## rhombohedral La3O6Sc (space group R-3)
r2SCAN+rVV10, averaged at 300 K results
average hole effective mass: 5.56 m0

## cubic BaSnO3 (space group Pm-3m)
r2SCAN, averaged at 300 K, over all directions results
average hole effective mass: 1.94 m0

## tetragonal ordered Mg0.5Cd0.5Se (space group P-4m2)
r2SCAN+rVV10, without spin-orbit coupling, averaged at 300 K, over all directions results
average hole effective mass: 0.98 m0

## cubic beryllium oxide (space group Pm-3n)
r2SCAN+rVV10, averaged at 300 K results
average hole effective mass: 1.08 m0

## Al2Si2O7 (space group C2/c)
r2SCAN+rVV10, averaged at 300 K results
average hole effective mass: 4.29 m0

## orthorhombic Mg2S3Zn (space group Fdd2)
r2SCAN, averaged at 300 K, over all directions results
average hole effective mass: 1.32 m0

## tetragonal As5ISr8 (space group I-4)
r2SCAN+rVV10, without spin-orbit coupling, averaged at 300 K, over all directions results
average hole effective mass: 0.84 m0

## wurtzite-derived zinc silicon nitride
r2SCAN, averaged at 300 K, over all directions results
average hole effective mass: 1.35 m0

## hexagonal K2O9Si3Ti (space group P63/m)
r2SCAN+rVV10, averaged at 300 K results
average hole effective mass: 4.48 m0

## monoclinic As15O24Y (space group Pm)
r2SCAN, averaged at 300 K, over all directions results
average hole effective mass: 19.48 m0

## layered perovskite potassium tetrafluorozincate
r2SCAN+rVV10, averaged at 300 K results
average hole effective mass: 1.29 m0

## Sr2CuTeO6 (space group I4/m)
r2SCAN+rVV10, without spin-orbit coupling, averaged at 300 K, over all directions results
average hole effective mass: 1.64 m0

## orthorhombic AsPSnZn (space group I212121)
r2SCAN+rVV10, without spin-orbit coupling, averaged at 300 K, over all directions results
average hole effective mass: 0.37 m0

## monoclinic CaGa4O7 (space group C2/c)
r2SCAN+rVV10, averaged at 300 K results
average hole effective mass: 2.87 m0

## cubic Cs3Se4V (space group I-43m)
r2SCAN, averaged at 300 K, over all directions results
average hole effective mass: 2.30 m0

## cubic In4S4Sn (space group Pa-3)
r2SCAN, averaged at 300 K, over all directions results
average hole effective mass: 1.58 m0

## rhombohedral Bi2MgO6Sn (space group R3)
r2SCAN, averaged at 300 K, over all directions results
average hole effective mass: 3.27 m0

## orthorhombic CrNiO8Pr2Sr2 (space group Amm2)
r2SCAN+rVV10, without spin-orbit coupling, averaged at 300 K, over all directions results
average hole effective mass: 0.65 m0

## wolframite-type scandium niobate (space group P2/c)
r2SCAN+rVV10, averaged at 300 K results
average hole effective mass: 3.01 m0

## tetragonal CdMgO4Zn2 (space group I-42m)
r2SCAN, averaged at 300 K, over all directions results
average hole effective mass: 1.76 m0

## dolomite-type B2O6SnSr (space group R-3)
r2SCAN, averaged at 300 K, over all directions results
average hole effective mass: 3.76 m0

## andalusite (Al2O5Si)
r2SCAN, averaged at 300 K, over all directions results
average hole effective mass: 4.06 m0

## SiTe (space group Cmc21)
r2SCAN, without spin-orbit coupling, averaged at 300 K, over all directions results
average hole effective mass: 0.45 m0

## TiSn2O4 (space group P42/mbc)
r2SCAN+rVV10, averaged at 300 K results
average hole effective mass: 1.13 m0